Calculated properties

Q: What does r²SCAN-D4/SMD//B3LYP-D4 give for Si-C oxidation in Si(OSiH3)2(OH)-CH3 (carbon-doped oxide low-k cluster model) by H2O2 with F⁻, aqueous (3 further explicit waters, etchant at 1 mol/L, its parts already together, multistep oxidation) (remark: this method missed its lab check)?
A: The activation free energy at 25 °C (largest rise from the reactants or any earlier minimum) is 106.9 kJ mol⁻¹ and the log10 of the pseudo-first-order Eyring rate constant per bond in s⁻¹ at 25 °C and 1 mol/L preassociated etchant is -5.9.

Q: What does r2SCAN give for Hf substituting for Al adjacent to a vacant La site (HfAl–VLa) in rhombohedral lanthanum aluminum oxide in R-3c, No. 167 (charge -2, atom: O with 2 Al at 1.87 to 1.88 Å and 3 La at 2.59 to 2.66 Å, 2.7 Å from the defect)?
A: The ground-state Bader charge of O is -1.56 e and the Bader charge difference Δq of O (defective minus pristine crystal) is -0.01 e.

Q: What does harmonic transition-state theory on RPBE//rev-vdW-DF2 give for the surface reaction Si2H6(ads) → 2 SiH3(ads) on the Si-terminated (210) face of HfSi (lattice parameters b < c < a) (remark: an adsorbate has partly split)?
A: The log10(k1/s⁻¹), forward step, T = 200 °C is 6.8, the log10(k1/s⁻¹), forward step, T = 300 °C is 7.9 and the log10(k1/s⁻¹), forward step, T = 400 °C is 8.7.

Q: What does RPBE on rescaled rev-vdW-DF2 geometries give for inward diffusion of Cl at the Al-terminated γ-TiAl(110) surface (indices of the four-atom cell, 1.5 Cl atoms/nm², from its most stable site on the surface to that up to 2.15 Å deep) (remark: not checked against measurements; the saddle leads to a state with a displaced host atom)?
A: The overall electronic energy barrier (w/o ZPVE) is 4.30 eV.